Computed values

hybrid DFT (HSE06) run on Hg1 K2 Si1 Te4 (I4̄2m), Al atom occupying a Hg lattice site (Al_Hg), on 1 of 4 sublattice sites finished: theoretical widest gap near the Fermi level = 1.310 eV, theoretical gap between filled and empty levels = 0.000 eV
HISS run on Mo1 O4 Zr1 (I4₁/amd), Hf atom occupying a Zr lattice site (Hf_Zr), on 1 of 4 sublattice sites finished: theoretical widest gap near the Fermi level = 4.094 eV, theoretical gap between filled and empty levels = 4.094 eV, net spin moment of the cell = 8 μB, largest spin moment on one atom = 1.471 μB
DD-r2SCANH run on Cu2GaAlSe4 (I-42m), Br substituting for Se, 1 in 16 (remark: doubtful) finished: theoretical widest gap near the Fermi level = 0.811 eV, net spin moment of the cell = 0.000 μB, largest spin moment on one atom = 0.000 μB; vs expt.: undoped CuAl0.5Ga0.5Se2 (alloy): band gap 2.21 eV (single crystal, 10 K, from A exciton series, wavelength-modulated reflectivity)
hybrid DFT (HSE06) run on CaAg2Se2 (P-3m1), In substituting for Ca, 1 in 6 finished: theoretical widest gap near the Fermi level = 0.924 eV, theoretical gap between filled and empty levels = 0.000 eV
hybrid DFT (HSE06) run on Cd4Hg2S5Se (P3m1), neutral Cd vacancy (site 4 of 4), 36-atom cell (remark: doubtful: a hybrid seldom loses a moment, so this one has probably kept a false state from its start) finished: theoretical widest gap near the Fermi level = 0.995 eV, theoretical gap between filled and empty levels = 0.000 eV, net spin moment of the cell = 0.000 μB, largest spin moment on one atom = 0.000 μB
hybrid DFT (HSE06) run on wurtzite magnesium telluride (P6₃mc), Sn atom occupying a Mg lattice site (Sn_Mg), on 1 of 24 sublattice sites finished: theoretical widest gap near the Fermi level = 2.151 eV, theoretical gap between filled and empty levels = 2.151 eV; vs expt.: undoped MgTe (β, wurtzite, P63mc): band gap 3.49 eV (direct)
hybrid DFT (HSE06) run on double perovskite Ba₂YSbO₆ finished: theoretical widest gap near the Fermi level = 5.833 eV, theoretical gap between filled and empty levels = 5.833 eV
hybrid DFT (HSE06) run on GeSb₂Te₄ (GST124) (R3m), Se atom occupying a Ge lattice site (Se_Ge), on 1 of 4 sublattice sites finished: theoretical widest gap near the Fermi level = 0.275 eV, theoretical gap between filled and empty levels = 0.275 eV